DFT results

r²SCAN run on ScTi3Ru4 [#47] finished: reflectance (450 nm) = 59 %, reflectance (550 nm) = 58 %, reflectance (633 nm) = 59 %, reflectance (650 nm) = 59 %
r²SCAN run on Y2RuIrGa [#44] finished: reflectance (450 nm) = 47 %, reflectance (550 nm) = 46 %, reflectance (633 nm) = 50 %, reflectance (650 nm) = 50 %